First-principles data

Task: estimate the PET-OMat-S (machine-learned potential) result for AgCuAl2Se4 in I-42m, No. 121.
Answer: shear modulus (VRH average) 21.74 GPa, isotropic Young's modulus in the Voigt–Reuss–Hill (VRH) scheme 58.04 GPa, C11 76.72 GPa, C12 51.68 GPa, C13 48.12 GPa and C33 78.86 GPa

Task: estimate the PBEsol result for Zr2Ni2GaSb in I-42d, No. 122.
Answer: shear modulus (VRH average) 80.08 GPa, isotropic Young's modulus in the Voigt–Reuss–Hill (VRH) scheme 201.6 GPa, C11 257.8 GPa, C12 81.13 GPa and C13 80.38 GPa

Q: What does PET-OMat-S (machine-learned potential) give for CuAl2-type AgIn2?
A: The shear modulus (VRH average) is 8.68 GPa, the isotropic Young's modulus in the Voigt–Reuss–Hill (VRH) scheme is 24.60 GPa, the C11 is 64.86 GPa, the C12 is 41.98 GPa, the C13 is 42.58 GPa and the C33 is 65.10 GPa.

Q: What does PBEsol give for CaRu4Ge6 in I-42m, No. 121?
A: The shear modulus (VRH average) is 64.82 GPa, the isotropic Young's modulus in the Voigt–Reuss–Hill (VRH) scheme is 169.6 GPa, the C11 is 217.5 GPa, the C12 is 107.0 GPa, the C13 is 107.9 GPa and the C33 is 245.3 GPa.

Task: estimate the SevenNet-0 (machine-learned potential) result for CaLa2RhS5O in P1.
Answer: shear modulus (VRH average) 19.92 GPa, isotropic Young's modulus in the Voigt–Reuss–Hill (VRH) scheme 53.72 GPa, maximum zone-centre phonon frequency ω_max of the modelled cell 402.0 cm-1, VRH Poisson's ratio 0.348, longitudinal sound speed in the polycrystalline material 4.294 km s⁻¹ and speed of sound (shear waves, polycrystal) 2.073 km s⁻¹

Q: What does PET-OMAD-S (machine-learned potential) give for W3SiGe5 in C2, No. 5?
A: The shear modulus (VRH average) is 113.6 GPa, the isotropic Young's modulus in the Voigt–Reuss–Hill (VRH) scheme is 284.6 GPa, the maximum zone-centre phonon frequency ω_max of the modelled cell is 353.3 cm-1, the formation energy referenced to the P6222 phases of WSi2 and WGe2 is 12.82 meV atom⁻¹, the VRH Poisson's ratio is 0.253 and the longitudinal sound speed in the polycrystalline material is 5.373 km s⁻¹.

Q: What does r2SCAN give for ilmenite CdSnO3 in R-3?
A: The shear modulus (VRH average) is 49.97 GPa, the isotropic Young's modulus in the Voigt–Reuss–Hill (VRH) scheme is 135.1 GPa, the C11 is 274.4 GPa, the C12 is 143.8 GPa, the C13 is 99.22 GPa and the C33 is 185.1 GPa.

Task: estimate the PET-OMAD-S (machine-learned potential) result for KAlSTe in I212121, No. 24.
Answer: shear modulus (VRH average) 9.48 GPa, isotropic Young's modulus in the Voigt–Reuss–Hill (VRH) scheme 25.21 GPa, VRH Poisson's ratio 0.330, longitudinal sound speed in the polycrystalline material 3.468 km s⁻¹, speed of sound (shear waves, polycrystal) 1.746 km s⁻¹ and θD from the mean sound velocity 187.3 K

Task: estimate the MACE-MPA-0 (machine-learned potential) result for IrPdSi2 in Pmc21, No. 26.
Answer: shear modulus (VRH average) 73.83 GPa, isotropic Young's modulus in the Voigt–Reuss–Hill (VRH) scheme 193.5 GPa, VRH Poisson's ratio 0.310, longitudinal sound speed in the polycrystalline material 5.176 km s⁻¹, speed of sound (shear waves, polycrystal) 2.715 km s⁻¹ and θD from the mean sound velocity 369.0 K

Q: What does MACE-MPA-0 (machine-learned potential) give for Ti2RuNi2Al5 in P4/mmm?
A: The shear modulus (VRH average) is 80.49 GPa, the isotropic Young's modulus in the Voigt–Reuss–Hill (VRH) scheme is 204.0 GPa, the C11 is 238.9 GPa, the C12 is 89.18 GPa, the C13 is 115.0 GPa and the C33 is 200.3 GPa.

Q: What does PBEsol give for tetragonal Y2Ge2O7?
A: The shear modulus (VRH average) is 57.60 GPa, the isotropic Young's modulus in the Voigt–Reuss–Hill (VRH) scheme is 152.4 GPa, the C11 is 253.6 GPa, the C12 is 90.90 GPa, the C13 is 84.13 GPa and the C33 is 268.3 GPa.

Task: estimate the EAM (force field) result for ZrTi4Co in P4/mmm, No. 123 (remark: doubtful: it relaxed to a cell whose proportions differ from the given one's by over 8%).
Answer: shear modulus (VRH average) 33.76 GPa, isotropic Young's modulus in the Voigt–Reuss–Hill (VRH) scheme 91.73 GPa, C11 138.6 GPa, C12 82.29 GPa, C13 103.7 GPa and C33 117.3 GPa

Q: What does PET-OMat-S (machine-learned potential) give for W2Ga2Al7 in C2/m, No. 12?
A: The shear modulus (VRH average) is 46.84 GPa, the isotropic Young's modulus in the Voigt–Reuss–Hill (VRH) scheme is 123.1 GPa, the VRH Poisson's ratio is 0.314, the longitudinal sound speed in the polycrystalline material is 5.178 km s⁻¹, the speed of sound (shear waves, polycrystal) is 2.698 km s⁻¹ and the θD from the mean sound velocity is 354.3 K.

Task: estimate the LDA result for HgTeSe2 in C2/m (remark: doubtful: it relaxed to a cell whose proportions differ from the given one's by over 8%).
Answer: shear modulus (VRH average) 21.92 GPa, isotropic Young's modulus in the Voigt–Reuss–Hill (VRH) scheme 56.31 GPa and VRH Poisson's ratio 0.285

Task: estimate the PET-OMat-S (machine-learned potential) result for ordered Zr0.375Ti0.625Si in Pm, No. 6.
Answer: shear modulus (VRH average) 88.06 GPa, isotropic Young's modulus in the Voigt–Reuss–Hill (VRH) scheme 218.6 GPa and VRH Poisson's ratio 0.241

Task: estimate the PET-OMat-S (machine-learned potential) result for Zr2TaNbNi4Ge8 in I4mm.
Answer: shear modulus (VRH average) 68.28 GPa, isotropic Young's modulus in the Voigt–Reuss–Hill (VRH) scheme 175.2 GPa, maximum zone-centre phonon frequency ω_max of the modelled cell 268.3 cm-1, formation energy referenced to the P4mm phases of ZrNbNi2Ge4 and ZrTaNi2Ge4 0.521 meV atom⁻¹, VRH Poisson's ratio 0.283 and longitudinal sound speed in the polycrystalline material 5.172 km s⁻¹

Task: estimate the SevenNet-l3i5 (machine-learned potential) result for Nb3Ni5Sb5 in C2, No. 5.
Answer: shear modulus (VRH average) 29.55 GPa, isotropic Young's modulus in the Voigt–Reuss–Hill (VRH) scheme 81.04 GPa, VRH Poisson's ratio 0.371, longitudinal sound speed in the polycrystalline material 4.386 km s⁻¹, speed of sound (shear waves, polycrystal) 1.985 km s⁻¹ and θD from the mean sound velocity 245.0 K

Task: estimate the PET-OMat-S (machine-learned potential) result for Y6Zn3SiGe2 in C2/m, No. 12.
Answer: shear modulus (VRH average) 28.03 GPa, isotropic Young's modulus in the Voigt–Reuss–Hill (VRH) scheme 73.86 GPa, maximum zone-centre phonon frequency ω_max of the modelled cell 253.8 cm-1, formation energy referenced to the P4/mmm phases of Y2ZnSi and Y2ZnGe 0.625 meV atom⁻¹, VRH Poisson's ratio 0.318 and longitudinal sound speed in the polycrystalline material 4.330 km s⁻¹

Task: estimate the MACE-MPA-0 (machine-learned potential) result for Hg2GePbP4 in I-4, No. 82.
Answer: shear modulus (VRH average) 15.47 GPa, isotropic Young's modulus in the Voigt–Reuss–Hill (VRH) scheme 42.32 GPa, C11 68.20 GPa, C12 46.86 GPa, C13 45.17 GPa and C33 70.96 GPa

Q: What does MACE-MPA-0 (machine-learned potential) give for Mn4Co3Ni in P4/mmm, No. 123?
A: The shear modulus (VRH average) is 93.41 GPa, the isotropic Young's modulus in the Voigt–Reuss–Hill (VRH) scheme is 236.9 GPa, the C11 is 239.9 GPa, the C12 is 135.0 GPa, the C13 is 133.8 GPa and the C33 is 248.8 GPa.

Task: estimate the PET-MAD-S 1.6 (machine-learned potential) result for Os2Sb2TeS in P-1, No. 2.
Answer: shear modulus (VRH average) 89.69 GPa, isotropic Young's modulus in the Voigt–Reuss–Hill (VRH) scheme 219.1 GPa, maximum zone-centre phonon frequency ω_max of the modelled cell 395.1 cm-1, formation energy referenced to the P21/c phases of OsSbTe and OsSbS 54.12 meV atom⁻¹, VRH Poisson's ratio 0.221 and longitudinal sound speed in the polycrystalline material 4.898 km s⁻¹

Q: What does MACE-MPA-0 (machine-learned potential) give for Mn12W2CrFe in Imm2, No. 44?
A: The shear modulus (VRH average) is 68.40 GPa, the isotropic Young's modulus in the Voigt–Reuss–Hill (VRH) scheme is 175.7 GPa, the maximum zone-centre phonon frequency ω_max of the modelled cell is 229.9 cm-1, the formation energy referenced to the Amm2 phases of Mn6WFe and Mn6WCr is 1.910 meV atom⁻¹, the VRH Poisson's ratio is 0.284 and the longitudinal sound speed in the polycrystalline material is 4.795 km s⁻¹.

Q: What does PET-MAD-S 1.6 (machine-learned potential) give for Nb5Ir4Rh in P4/mmm?
A: The shear modulus (VRH average) is 74.06 GPa, the isotropic Young's modulus in the Voigt–Reuss–Hill (VRH) scheme is 200.5 GPa, the C11 is 338.6 GPa, the C12 is 189.0 GPa, the C13 is 147.0 GPa and the C33 is 415.4 GPa.

Task: estimate the PBEsol result for Bi2InS4I in C2/m, No. 12.
Answer: shear modulus (VRH average) 18.07 GPa, isotropic Young's modulus in the Voigt–Reuss–Hill (VRH) scheme 43.94 GPa, VRH Poisson's ratio 0.216, longitudinal sound speed in the polycrystalline material 2.846 km s⁻¹ and speed of sound (shear waves, polycrystal) 1.714 km s⁻¹

Task: estimate the r2SCAN result for ordered Mg0.5Hg0.5Se in Pmn21, No. 31.
Answer: shear modulus (VRH average) 15.61 GPa, isotropic Young's modulus in the Voigt–Reuss–Hill (VRH) scheme 42.36 GPa, VRH Poisson's ratio 0.357, longitudinal sound speed in the polycrystalline material 3.508 km s⁻¹, speed of sound (shear waves, polycrystal) 1.653 km s⁻¹ and θD from the mean sound velocity 182.8 K

Q: What does PET-OMat-S (machine-learned potential) give for Fe5SbAs3 in Imm2, No. 44?
A: The shear modulus (VRH average) is 54.44 GPa, the isotropic Young's modulus in the Voigt–Reuss–Hill (VRH) scheme is 136.7 GPa, the maximum zone-centre phonon frequency ω_max of the modelled cell is 285.4 cm-1, the formation energy referenced to the Imm2 phases of Fe5Sb4 and Fe5As4 is 40.44 meV atom⁻¹, the VRH Poisson's ratio is 0.256 and the longitudinal sound speed in the polycrystalline material is 4.574 km s⁻¹.

Task: estimate the MACE-MPA-0 (machine-learned potential) result for TaW3N4 in C2, No. 5.
Answer: shear modulus (VRH average) 130.2 GPa, isotropic Young's modulus in the Voigt–Reuss–Hill (VRH) scheme 347.0 GPa, maximum zone-centre phonon frequency ω_max of the modelled cell 441.2 cm-1, formation energy referenced to the I41md phases of WN and TaN 1.736 meV atom⁻¹, VRH Poisson's ratio 0.332 and longitudinal sound speed in the polycrystalline material 5.716 km s⁻¹

Q: What does PBEsol give for Ga3Al3B2P8 in R3m?
A: The shear modulus (VRH average) is 55.08 GPa, the isotropic Young's modulus in the Voigt–Reuss–Hill (VRH) scheme is 138.6 GPa, the C11 is 167.7 GPa and the C12 is 55.83 GPa.

Q: What does PET-OMat-S (machine-learned potential) give for RbK7H2Cl2Br4 in Cm, No. 8?
A: The shear modulus (VRH average) is 7.47 GPa, the isotropic Young's modulus in the Voigt–Reuss–Hill (VRH) scheme is 18.90 GPa, the maximum zone-centre phonon frequency ω_max of the modelled cell is 499.6 cm-1, the formation energy referenced to the P2/m phases of K4HClBr2 and Rb4HClBr2 is 2.882 meV atom⁻¹, the VRH Poisson's ratio is 0.265 and the longitudinal sound speed in the polycrystalline material is 3.191 km s⁻¹.

Task: estimate the SevenNet-0 (machine-learned potential) result for CsCuAs in C2/m, No. 12.
Answer: shear modulus (VRH average) 6.11 GPa, isotropic Young's modulus in the Voigt–Reuss–Hill (VRH) scheme 16.23 GPa, VRH Poisson's ratio 0.329, longitudinal sound speed in the polycrystalline material 2.267 km s⁻¹, speed of sound (shear waves, polycrystal) 1.145 km s⁻¹ and θD from the mean sound velocity 120.1 K

Q: What does PET-OMAD-S (machine-learned potential) give for Ga2Al2S2Te3Se in P1?
A: The shear modulus (VRH average) is 17.79 GPa, the isotropic Young's modulus in the Voigt–Reuss–Hill (VRH) scheme is 43.22 GPa, the maximum zone-centre phonon frequency ω_max of the modelled cell is 456.0 cm-1, the formation energy referenced to the Cc phases of GaAlSSe2 and GaAlSTe2 is 8.702 meV atom⁻¹, the VRH Poisson's ratio is 0.215 and the longitudinal sound speed in the polycrystalline material is 3.327 km s⁻¹.

Q: What does PET-OMat-S (machine-learned potential) give for Mg2InN in R-3m, No. 166?
A: The shear modulus (VRH average) is 30.21 GPa, the isotropic Young's modulus in the Voigt–Reuss–Hill (VRH) scheme is 78.04 GPa, the C11 is 173.2 GPa, the C12 is 61.82 GPa, the C13 is 1.78 GPa and the C33 is 115.1 GPa.